First-principles data

Task: estimate the PET-OMAD-S (machine-learned potential) result for the (110) surface of Ag3Al7 in C2/m (5.8 Å film).
Answer: surface formation energy 0.88 J m⁻²

Q: What does DFT (PBEsol) give for the (1 0 0) face of In2GaP2As in I-4m2 (thickness t = 6.1 Å)?
A: The surface formation energy is 0.71 J m⁻².

Q: What does r2SCAN meta-GGA give for the (10-10) face of scandium copper germanide (ScCuGe) in P-62m (thickness t = 22.3 Å)?
A: The electronic density of states near the Fermi level (within about 0.2 eV) is 0.218 states/eV per atom.

Q: What does PET-OMat-S (machine-learned potential) give for the (1 0 0) face of Ti4FeNi intermetallic in Cmmm (thickness t = 8.4 Å)?
A: The surface formation energy is 1.77 J m⁻².

Task: estimate the DFT-LDA result for an In atom occupying a vanadium lattice site (In_V) in vanadium sulfide (VS) in P-6m2 (1 of 18 replaced).
Answer: electronic density of states near the Fermi level (within about 0.4 eV) 0.770 states/eV per atom

Q: What does HSE06 hybrid DFT give for the (1 1 0) face of MoIr3Al2 intermetallic in P4/mmm (thickness t = 6.1 Å) (remark: doubtful: it includes the strain energy of another functional's geometry)?
A: The surface formation energy is 2.84 J m⁻².

Task: estimate the HSE06+D3(BJ) result for a 2D sheet of calcium thorium bromide (CaThBr6) in Pmma (2-layer stack) (remark: doubtful: the cell may not be fully relaxed).
Answer: calculated lowest direct band-gap energy E_dir 3.311 eV

Task: estimate the PBEsol+DMFT result for the (110) surface of Heusler MnRu2Ga in Fm-3m (6.3 Å film) (remark: not the ground state).
Answer: long-time d-shell moment in the paramagnet (maximum over sites) 3.528 Bohr magnetons and maximum instantaneous local moment of a d shell 3.709 Bohr magnetons